Simulation summary

pristine β-Ga2O3(010), surface Ga atom (bonded to 3 O, and to O of the adsorbate; 0.1 Å below the adsorbate-free surface's top heavy atom; Ga-O 1.81 to 1.87 Å, Ga-adsorbate O 1.89 Å) beside reacted HCOOH (split into CHO2 (on Ga) and H (on O)), surface coverage 0.73 nm⁻² by r²SCAN ΔSCF on r²SCAN+rVV10 geometries (remark: its lab check passed, but had no case like this; the surface is metastable, as it has a lower form; its calibration, in a metal, may not carry over; other products may be lower) => EB(Ga 2p3/2) (adsorbate-free surface E_vac = 0, calibrated to one experimental line) 1123.94 eV
hydroxylated α-Al2O3 (0001) facet with bridge-bonded OH at a surface concentration of 15.3/nm², Ga atom (bonded to 3 N, and to O of the surface) of intact adsorbed Ga(NMe2)3, surface coverage 0.73 nm⁻² by HSE06 ΔSCF on r²SCAN+rVV10 geometries (remark: its lab check passed, but had no case like this; its calibration, in a metal, may not carry over) => EB(Ga 2p3/2) (adsorbate-free surface E_vac = 0, calibrated to one experimental line) 1121.62 eV
bare GaN(10-10), surface Ga atom (bonded to 3 N, and to Cl of the adsorbate; 0.2 Å below the adsorbate-free surface's top heavy atom; one of 3 alike) beside reacted Si2Cl6 (split into Cl4Si2 (on Ga and N) and 2 × Cl (on Ga)), coverage 1.01 per nm² by HSE06 ΔSCF on r²SCAN+rVV10 geometries (remark: its lab check passed, but had no case like this; its calibration, in a metal, may not carry over; other products may be lower) => EB(Ga 2p3/2) (adsorbate-free surface E_vac = 0, calibrated to one experimental line) 1121.99 eV
amorphous InGaZnO4 bearing 6.9 OH groups per square nanometer, surface Ga atom (bonded to 4 O, and to N of the adsorbate; 1.0 Å below the adsorbate-free surface's top heavy atom) beside the adsorbed product of the step O-Hf(NMe2)3* + H2O → O-Hf(NMe2)2(OH)* + HNMe2 (earlier: Hf(NMe2)4 binds at O-H and loses NMe2 as HNMe2), surface coverage 0.86 nm⁻² by HSE06 ΔSCF on r²SCAN+rVV10 geometries (remark: its lab check passed, but had no case like this; one small patch, and a learned potential made the glass; the surface is metastable, as it has a lower form; its calibration, in a metal, may not carry over; the product may have lower forms) => EB(Ga 2p3/2) (adsorbate-free surface E_vac = 0, calibrated to one experimental line) 1121.97 eV